Calculated properties

compound	space group	system	theory	remark	defect formation energy [eV]
Nb5Te	Cmmm, No. 65	neutral vacant Te site (Va_{Te}), 24-atom cell, Nb-rich	hybrid DFT (HSE06)	doubtful: it includes the strain energy of another functional's geometry	3.20
TiSi4C5	I-4, No. 82	neutral antisite Si on the C sublattice (Si_{C}) (next to 3 Si and 1 Ti), 40-atom cell, from the pure elements	MACE-MPA-0 (machine-learned potential)	-	2.37
Zr3Ni4Bi2Sb2	Fmm2, No. 42	neutral vacant Zr site (Va_{Zr}) (site 1 of 2), 33-atom cell, from the pure elements	DFT (PBEsol)	-	3.98
SnGe4SSe4	Cm	neutral Se vacancy (site 4 of 4), 30-atom cell, from the pure elements	SOGGA	doubtful: it includes the strain energy of another functional's geometry	2.11
In7P4Sb3	P1, No. 1	neutral antisite In on the P sublattice (In_{P}) (site 3 of 4), 28-atom cell, from the pure elements	r2SCAN+SOC	doubtful: it includes the strain energy of another functional's geometry	1.97
CaCu4In8	C2/m, No. 12	neutral vacant Cu site (Va_{Cu}), 26-atom cell, from the pure elements	SevenNet-l3i5 (machine-learned potential)	-	-0.14
Nb5SnGe2	Fmmm, No. 69	neutral native Sn interstitial (Sn_{i}), 32-atom cell, from the pure elements	optB88-vdW	doubtful: it includes the strain energy of another functional's geometry	5.43
Pb4Sn3S5Se2	Cm, No. 8	neutral antisite Pb on the Sn sublattice (Pb_{Sn}) (site 3 of 3), 42-atom cell, from the pure elements	hybrid DFT (HSE06)	-	-0.44
RbAg3Se2	C2/m	neutral Ag-on-Se antisite (site 1 of 2), 36-atom cell, from the pure elements	DFT (PBEsol)	-	2.07
WMoSi2	P4mm	neutral W-on-Si antisite (next to 2 Mo, 8 Si and 4 W), 32-atom cell, from the pure elements	PET-OMat-S (machine-learned potential)	-	2.43
Na2AcYS4	P2/m, No. 10	neutral vacant Ac site (Va_{Ac}), 32-atom cell, from the pure elements	AM05	doubtful: it includes the strain energy of another functional's geometry	9.52
YZr2Pd9	P4/mmm, No. 123	neutral antisite Zr on the Pd sublattice (Zr_{Pd}) (site 1 of 4), 24-atom cell, from the pure elements	optB88-vdW	doubtful: it includes the strain energy of another functional's geometry	3.30